amorphous B0.6Ta0.4O1.9 on a molybdenum diselenide monolayer substrate by r²SCAN with hybrid band edges (remark: a learned potential made the glass; this method failed its lab check) -> electron barrier 1.151 eV, hole barrier 3.82 eV
sodium in contact with indium arsenide (110) by r²SCAN with HSE06 band edges (remark: this method failed a lab check: a barrier's change between two contacts on one III–V crystal; this method failed a lab check: a barrier's change between two nitrides or other such compounds on Si or Ge) -> electron barrier -0.70 eV, hole barrier 0.94 eV